{"compound": "the aqueous cleavage of the Ga-O bond of Ga(OH)2(H2O)-OSi(OH)3 (a cluster model of a silicate of Ga) by HCl", "system": "3 further explicit waters, etchant at 1 mol/L, its parts already together, a path on which the metal first binds the new group", "method": "PBE0-D3(BJ)/SMD//B3LYP-D4", "remark": "this method missed its lab check; the metal has fewer neighbors than in many solids, so may react far more easily than its film; the metal may hold too few waters; ωB97M-V's barriers on metals are below measured ones; forms with a further bridge, which can be much lower, were left out", "largest free energy barrier at 25 °C measured from the reactants or any preceding minimum [kJ mol⁻¹]": 34.3, "log10 of the Eyring rate constant per bond (s⁻¹) at 25 °C and 1 M preassociated etchant": 6.8}
{"compound": "acetylacetone (enol) adsorbed on bare bixbyite In2O3(111)", "system": "coverage 0.56 per nm², reacted: split into C5H7O2 (on In) and H (on O), 1 O-H bond opened", "method": "ωB97M-V//r²SCAN+rVV10", "remark": "other products may be lower", "reactive chemisorption energy, gas-phase reference (negative = exothermic) [eV]": -2.90}
{"compound": "amorphous SiO2 (densified)", "system": "one triplet O2 molecule", "method": "r²SCAN on r²SCAN+rVV10 geometries", "remark": "not checked against measurements; the glass is a bond-switching model; the search can miss sites where the gas takes an electron or reacts; in some cells a lower path may be missing", "activation energy for permeation, from the gas phase to the top of the easiest path through the glass (median of 5 cells) [eV]": 1.80, "median diffusion barrier over 5 cells (highest point on the lowest-barrier path through the glass, relative to the lowest-energy site) [eV]": 1.65}
{"compound": "gas-phase reaction Al(CH3)2Br → Al(CH2)Br + CH4", "method": "PBE0-D3(BJ)", "remark": "the same calculation in ωB97M-V missed its lab check on main-group barriers", "ΔH‡_298 (single step) [kJ mol⁻¹]": 324.2, "entropy change on activation at 298 K and 1 bar, one step [J/(mol K)]": -10}
{"compound": "4H-SiC", "system": "C-site Nb, polytype 4H, C k-site, q = +2, 1 unpaired e⁻, Nb relaxed off-site, carrier scattering excluded, N_def = 1E20/cm³, directional avg.", "method": "HSE06 (partly with r²SCAN force constants) + T-matrix and Boltzmann transport", "remark": "the same calculation in r2SCAN missed its lab check on dopants that give free carriers; the defect's scattering is probably a little low; leaves out scattering by the defect's spin or reorientation; from a small supercell, whose images affect the defect strongly", "κL at 200 K [W/(m·K)]": 226, "κL at 400 K [W/(m·K)]": 106, "κL at 600 K [W/(m·K)]": 75.4}
{"compound": "(001) CuCl2 surface", "system": "reaction Cu* + 2 Cl* + 2 C2H6(g) → Cu vacancy + Cu(C2H5)2(g) + 2 HCl(g) at a top Cu atom (originally bonded to 4 Cl), simulation cell with a 1.67 nm² cross-section parallel to the surface", "method": "r²SCAN+rVV10", "remark": "this method missed its lab check on which materials etch; a lower magnetic state may exist", "net reaction energy per atom removed [eV]": 6.63}
{"compound": "an isolated pair of neutral Ru and Lu atoms", "system": "lowest electronic state found, the interaction energy over the bare nuclei's repulsion", "method": "scalar-relativistic r²SCAN", "remark": "not checked against measurements", "screening function at an interatomic distance of 1.4 Å": 0.000706, "screening function at an interatomic distance of 1.5 Å": 0.000379, "screening function at an interatomic distance of 1.6 Å": 0.000163, "screening function at an interatomic distance of 1.8 Å": -5.61e-05, "screening function at an interatomic distance of 2 Å": -0.000156}
{"compound": "OH-terminated amorphous HfO2 (6.7 OH nm⁻²)", "system": "reaction O-H* + SiH3Me → O-SiH2Me* + H2 (SiH3Me = methylsilane), cell footprint 1.19 nm², gas pressure set to 10 Pa", "method": "transition-state theory on optB88-vdW//r²SCAN+rVV10", "remark": "not checked against measurements; one patch of a glass that a learned potential made; other bonds change too", "Ea,des of the gaseous product at 250 °C (Arrhenius) [eV]": 0.01, "log10 of the rate coefficient for desorption of the gaseous product in s⁻¹ at 250 °C": 12.7}